First-principles data

According to r2SCAN, ScTiCu4ZnAl [P4/mmm] has a 3d-projected local density of states at the Fermi level per eV per scandium atom of 0.83, a 3d-projected local density of states at the Fermi level per eV per titanium atom of 0.80, a 3d-projected local density of states at the Fermi level per eV per copper atom of 0.087, a 3d-projected local density of states at the Fermi level per eV per zinc atom of 0.015 and a 3p-projected local density of states at the Fermi level per eV per aluminum atom of 0.20.
According to r2SCAN, CaY3In2 [Pmma] has a net magnetization of 0.0 μB/atom.
At the r2SCAN level, Mg8Pd2Bi [C2/m] shows a reflectance at 450 nm of 68 %, a reflectance at 550 nm of 71 %, a reflectance at 633 nm of 71 % and a reflectance at 650 nm of 71 %.
According to r²SCAN+rVV10, MnTaS4 [P2/m] has a Ta NQCC (absolute value) of 1118 MHz and a highest nuclear quadrupole resonance frequency of tantalum of 219 MHz.
According to r2SCAN, Sc4In3Si [Pmm2] has a volume-specific absorption cross-section σ_abs/V of a small sphere in H₂O (400–700 nm) of 19 μm²/μm³ and a volume-specific absorption cross-section σ_abs/V of a small sphere in H₂O (700–1350 nm) of 7.9 μm²/μm³.
According to r2SCAN, Hf2CuSi4 [Cmcm] has a mean Bader atomic volume of hafnium of 13.4 Å3, a mean Bader atomic volume of copper of 12.2 Å3 and a mean Bader atomic volume of silicon of 17.4 Å3.
According to r2SCAN, Pt2AuIn [P4/mmm] has a free-carrier plasma energy without interband screening of 3.38 eV, a smallest principal Drude plasma energy ħω_p of 3.12 eV, a lowest plasmon energy of 20.06 eV, a −ε_1/ε_2 at 633 nm of 0.31, a solar absorptance α_s (opaque) of 38 % and a visible light transmission (VLT) through a 10 nm film of 21 %.
At the r²SCAN+rVV10 level, La3SnN [Pm-3m] shows a free-carrier plasma energy without interband screening of 4.14 eV, a lowest plasmon energy of 11.08 eV, a solar absorptance α_s (opaque) of 51 %, a visible light transmission (VLT) through a 10 nm film of 32 % and a mean ε2 over 800–2500 nm (interband only, no Drude term) of 18.
According to r²SCAN+rVV10, Ba3SrPt [C2/m] (remark: metallic, and in good metals electrons carry most of the heat) has a Pugh's ratio B/G of 2.35, a longitudinal elastic wave velocity (v_l) of 2.07 km s⁻¹, a shear wave velocity of 1.08 km s⁻¹, an average sound speed v_avg of 1.21 km s⁻¹, a Debye temperature T_D of 97 K and a κ_ph,min of 0.17 W m⁻¹ K⁻¹.
According to r²SCAN+U, MgCoSi2O6 [C2/c] has an enthalpy of formation of -2.8 eV atom⁻¹.
According to r2SCAN, AgSb3S5 [C2/m] has a VBM-referenced center of mass of the occupied S 3p partial DOS of -3.42 eV.
At the r2SCAN level, Ba2Ni2In3 [C2/m] shows an average partial charge on barium by Bader partitioning of 1.10 e, an average partial charge on nickel by Bader partitioning of -0.61 e and an average partial charge on indium by Bader partitioning of -0.32 e.